First-principles data

Task: estimate the r2SCAN result for La2NiCu2 in No. 12.
Answer: principal EFG component V_zz at the Ni site -5.73 ×10²¹ V/m², EFG asymmetry (Ni) 0.88, magnitude of e²qQ/h at the Ni site 22.5 MHz and Ni NQR frequency ν_NQR (highest line) 12.6 MHz

Task: estimate the r2SCAN result for Sc2Ti3Ga4 in P21/c.
Answer: principal EFG component V_zz at the Sc site -1.04 ×10²¹ V/m², EFG asymmetry (Sc) 1, magnitude of e²qQ/h at the Sc site 5.55 MHz and Sc NQR frequency ν_NQR (highest line) 1.06 MHz

Q: What does r2SCAN give for CdSb2O6 in P-31m?
A: The principal EFG component V_zz at the O site is -10.5 ×10²¹ V/m², the EFG asymmetry (O) is 0.47, the magnitude of e²qQ/h at the O site is 6.48 MHz and the O NQR frequency ν_NQR (highest line) is 1.87 MHz.

Task: estimate the r²SCAN+rVV10 result for HfSeS in No. 156.
Answer: principal EFG component V_zz at the Hf site -2.75 ×10²¹ V/m², EFG asymmetry (Hf) 0.00, magnitude of e²qQ/h at the Hf site 224 MHz, Hf NQR frequency ν_NQR (highest line) 48.0 MHz, principal EFG component V_zz at the Se site -1.02 ×10²¹ V/m² and EFG asymmetry (Se) 0.00

Q: What does r²SCAN+rVV10 give for La4Te3S4 in No. 12?
A: The principal EFG component V_zz at the La site is 5.22 ×10²¹ V/m², the EFG asymmetry (La) is 0.25, the magnitude of e²qQ/h at the La site is 26.0 MHz and the La NQR frequency ν_NQR (highest line) is 5.54 MHz.

Task: estimate the r2SCAN result for Ru2Zn2Ge in No. 127.
Answer: principal EFG component V_zz at the Ru site 3.75 ×10²¹ V/m², EFG asymmetry (Ru) 0.24, magnitude of e²qQ/h at the Ru site 41.7 MHz, Ru NQR frequency ν_NQR (highest line) 12.4 MHz, principal EFG component V_zz at the Zn site 6.19 ×10²¹ V/m² and EFG asymmetry (Zn) 0.81

Q: What does r2SCAN give for Sc2MgHfAs4 in P2/m?
A: The principal EFG component V_zz at the Mg site is 0.41 ×10²¹ V/m², the EFG asymmetry (Mg) is 0.14, the magnitude of e²qQ/h at the Mg site is 1.96 MHz, the Mg NQR frequency ν_NQR (highest line) is 0.585 MHz, the principal EFG component V_zz at the Hf site is -4.44 ×10²¹ V/m² and the EFG asymmetry (Hf) is 0.51.

Task: estimate the r²SCAN+U+rVV10 result for RbHgFe2I8 in No. 1.
Answer: principal EFG component V_zz at the Rb site -1.68 ×10²¹ V/m², EFG asymmetry (Rb) 0.88, magnitude of e²qQ/h at the Rb site 5.41 MHz and Rb NQR frequency ν_NQR (highest line) 3.04 MHz